When Hf2TiPd4As4 in Pm is calculated with PET-OMAD-S (machine-learned potential), the lowest optical phonon frequency at Γ (imaginary shown as negative) is 75.24 cm-1.

We ran PET-OMAD-S (machine-learned potential) on Ag3PtSc4 in P4/mmm and found that its lowest optical phonon frequency at Γ (imaginary shown as negative) is 57.72 cm-1.

We ran MACE-MPA-0 (machine-learned potential) on AgAl5NbW2 in C2 and found that its lowest optical phonon frequency at Γ (imaginary shown as negative) is 42.55 cm-1.

When BaBiBrCd in P4/nmm is calculated with vdW-DF-C09, the lowest optical phonon frequency at Γ (imaginary shown as negative) is 40.32 cm-1.

We ran DFT (PBEsol) on GaNSn3 in Cmcm and found that its lowest optical phonon frequency at Γ (imaginary shown as negative) is -198.3 cm-1.

We ran DFT (PBEsol) on rorisite (CaClF) (+2.4% biaxial strain in the (001) plane, other dimensions held) and found that its lowest optical phonon frequency at Γ (imaginary shown as negative) is 113.9 cm-1.

We ran PET-OMat-S (machine-learned potential) on AgCo3Cu2Sb6 in R-3 and found that its lowest optical phonon frequency at Γ (imaginary shown as negative) is 79.07 cm-1.

We ran MACE-MPA-0 (machine-learned potential) on AuMgSi2Sr in I-4m2 and found that its lowest optical phonon frequency at Γ (imaginary shown as negative) is 70.47 cm-1.

We ran rVV10 on Ge20H46N2O2Zn2 in P-1 and found that its lowest optical phonon frequency at Γ (imaginary shown as negative) is 23.53 cm-1.

We ran SevenNet-0 (machine-learned potential) on Cu8Fe in I4/mmm and found that its lowest optical phonon frequency at Γ (imaginary shown as negative) is 128.6 cm-1.

We ran MACE-MPA-0 (machine-learned potential) on Pt2VNiGe2 in P-4m2 and found that its lowest optical phonon frequency at Γ (imaginary shown as negative) is 49.97 cm-1.

We ran MACE-MPA-0 (machine-learned potential) on Co3FePd3 in Imm2 and found that its lowest optical phonon frequency at Γ (imaginary shown as negative) is 63.56 cm-1.

When NbS5TeW2 in P3m1 is calculated with HSE06+D3(BJ), the lowest optical phonon frequency at Γ (imaginary shown as negative) is 26.09 cm-1.

We ran SevenNet-0 (machine-learned potential) on Mg4AlGaO7 in P63/mmc and found that its lowest optical phonon frequency at Γ (imaginary shown as negative) is 32.74 cm-1.

When CS2 (carbon bisulfide) in P42/mnm (+2.25% biaxial strain in the (001) plane) is calculated with vdW-DF, the lowest optical phonon frequency at Γ (imaginary shown as negative) is 64.31 cm-1.

We ran SevenNet-l3i5 (machine-learned potential) on WCu12 in Im-3 and found that its lowest optical phonon frequency at Γ (imaginary shown as negative) is 34.59 cm-1.

We ran SevenNet-0 (machine-learned potential) on La3MgO in Pmmm and found that its lowest optical phonon frequency at Γ (imaginary shown as negative) is -139.8 cm-1.

When Ti5MoCo4 in P4/mmm is calculated with EAM (force field), the lowest optical phonon frequency at Γ (imaginary shown as negative) is 75.64 cm-1.

We ran PET-OMat-S (machine-learned potential) on LaO6RbV2 in Fm-3m and found that its lowest optical phonon frequency at Γ (imaginary shown as negative) is -604.4 cm-1.

We ran SevenNet-0 (machine-learned potential) on HfO6Sr2Zr in P21/c and found that its lowest optical phonon frequency at Γ (imaginary shown as negative) is 84.48 cm-1.

We ran HISS on LuSc2ZnN in P4/mmm and found that its lowest optical phonon frequency at Γ (imaginary shown as negative) is 116.4 cm-1.

When Co8MoV in P4/m is calculated with DFT (PBEsol), the lowest optical phonon frequency at Γ (imaginary shown as negative) is 149.4 cm-1.

We ran r²SCAN+D3(BJ) on S (elemental sulfur) in I4/mmm and found that its lowest optical phonon frequency at Γ (imaginary shown as negative) is 195.4 cm-1.

We ran DFT (PBEsol) on Cd2Hg3Te5 in I-4m2 and found that its lowest optical phonon frequency at Γ (imaginary shown as negative) is 21.06 cm-1.

We ran EAM (force field) on Co7PdPt4 in P-1 and found that its lowest optical phonon frequency at Γ (imaginary shown as negative) is 76.74 cm-1.

When AlCoGaY in Cmc21 is calculated with DFT (PBEsol), the lowest optical phonon frequency at Γ (imaginary shown as negative) is 110.5 cm-1.

When an atomically thin sheet of NbS2 (niobium(IV) sulfide) (-1% uniaxial strain in its plane, at right angles to a shortest lattice vector) is calculated with PET-OMat-S (machine-learned potential), the lowest optical phonon frequency at Γ (imaginary shown as negative) is 179.8 cm-1.

We ran MACE-MPA-0 (machine-learned potential) on Pt4CuAl5 in P4/mmm and found that its lowest optical phonon frequency at Γ (imaginary shown as negative) is 49.71 cm-1.

We ran DFT (PBEsol) on Pt2SiSn in Fdd2 and found that its lowest optical phonon frequency at Γ (imaginary shown as negative) is 19.10 cm-1.

When Co4FeNi2Pd in Pm is calculated with SevenNet-0 (machine-learned potential), the lowest optical phonon frequency at Γ (imaginary shown as negative) is 73.48 cm-1.

When Fe3NiZr2 in R-3m is calculated with SevenNet-l3i5 (machine-learned potential) (remark: not the ground state), the lowest optical phonon frequency at Γ (imaginary shown as negative) is 114.7 cm-1.

When As2Mg4NaP in P4/mmm is calculated with hybrid DFT (HSE06), the lowest optical phonon frequency at Γ (imaginary shown as negative) is -48.07 cm-1.